crystal, symmetry, theory, result
SnLaCa, I4/mmm, r²SCAN, interband ε2 (3 eV) 9.1; interband ε2 (5 eV) 6.1
Y3SiS2, P-3m1, r²SCAN, interband ε2 (3 eV) 6.8; interband ε2 (5 eV) 5.9
Pd6Ca2GeB, R-3m, r²SCAN, interband ε2 (0.5 eV) 63; interband ε2 (0.75 eV) 40; interband ε2 (1 eV) 27; interband ε2 (1.25 eV) 20; interband ε2 (1.5 eV) 13; interband ε2 (2 eV) 19
In4PtPd3Sr2, P-4m2, r²SCAN, interband ε2 (3 eV) 5.6; interband ε2 (5 eV) 5.0
Cu2NiS4, Imma, r²SCAN, interband ε2 (0.5 eV) 64; interband ε2 (0.75 eV) 43; interband ε2 (1 eV) 31; interband ε2 (1.25 eV) 24; interband ε2 (1.5 eV) 21; interband ε2 (2 eV) 14
Pd4Cu3O12, Im-3, r²SCAN, interband ε2 (3 eV) 12; interband ε2 (5 eV) 6.2
Sn3Lu5, P63/mcm, r²SCAN, interband ε2 (3 eV) 12; interband ε2 (5 eV) 8.0
Cu2V, I4/mmm, r²SCAN, interband ε2 (3 eV) 18; interband ε2 (5 eV) 7.7